Simulation summary

| Compound | Space group | Case | Theory | Remark | Result |
|---|---|---|---|---|---|
| amorphous HfO2/monolayer WSe2 stack | - | Se atom (bonded to 3 W at 2.51 to 2.52 Å; 3.1 Å from the defect's centre; 1.6 Å into the monolayer WSe2 from the interface) at an O dangling bond (backed by two Hf) with F in place of the O (charge 0; 1.4 Å into the amorphous HfO2 from the interface) in a stack | r2SCAN ΔSCF on HSE06+D3(BJ) geometries | atoms' shifts narrowly missed their lab check; one small model of the interface | Se 3d core-level binding-energy shift relative to the mean line inside the defect-free monolayer WSe2 -0.06 eV |
| zincblende indium phosphide | F-43m | Se_P-V_In, charge -2, atom: Se with 3 In at 2.65 Å, part of the defect | r2SCAN ΔSCF | such values missed their lab check, which had only other elements; one k-point can split like atoms by about 0.3 eV | Se 3d XPS chemical shift vs. Se on the P site (q = +1) -1.18 eV; initial-state component of the Se 3d XPS chemical shift, referenced to selenium substituting for phosphorus in the +1 charge state -1.19 eV; Se 3d XPS shift due to final-state effects (referenced to selenium substituting for phosphorus in the +1 charge state) 0.01 eV |
| zincblende zinc selenide | - | Al_Zn-V_Zn, charge -1, atom: Se with 1 Al at 2.35 Å and 2 Zn at 2.44 Å, 2.4 Å from the defect | r2SCAN ΔSCF | such values missed their lab check, which had only other elements | binding-energy shift of the Se 3d photoemission peak from its position in the defect-free material -0.55 eV; Se 3d BE shift due to initial-state effects, relative to the perfect lattice -0.65 eV; final-state contribution to the Se 3d core-level shift relative to the perfect crystal 0.10 eV |